Calculated properties

r2SCAN gives hexagonal La4Cu3ReO12 [P63/mmc] (remark: the magnetic order is undecided) a net magnetization of 0.11 μ_B/atom.
r2SCAN+rVV10 predicts that monoclinic BiB3O6 [C2] has a formation energy of -2.33 eV atom⁻¹.
r2SCAN+rVV10 gives tetragonal BaBi4O6Br2 [I4/mmm] a D_calc of 8.03 g/cm^3, a ΔE vs. competing phases of 136 meV atom⁻¹, an atomization energy per atom of 4.04 eV atom⁻¹ and a density of states at the Fermi energy of 0.10 per eV per atom.
HSE06 predicts that RbCrSe [P4/nmm] has a theoretical minimum direct energy gap of 0.31 eV.
DD-r2SCANH with spin-orbit coupling gives CdAlSbTe [R3m] an offset of the lowest direct gap above the band gap computed with DD-r²SCANH of 0.00 eV.
r2SCAN+U predicts that cubic Tl2HfF6 [Fm-3m] has a theoretical VBM–CBM gap of 5.28 eV.
r2SCAN predicts that orthorhombic GeS2 [Fdd2] has a theoretical VBM–CBM gap of 2.79 eV. Experimentally, GeS2 (amorphous) has an optical gap of 3.07 eV.
r2SCAN predicts that GdNi5 [P6/mmm] has a D_calc of 9.35 g/cm^3, an atomization energy per atom of 4.82 eV atom⁻¹ and a density of states at the Fermi energy of 0.708 per eV per atom. Experiment gives GdNi5 (P6/mmm) a density of 9.07 g/cm³ (CaCu5 type, X-ray density from lattice constants).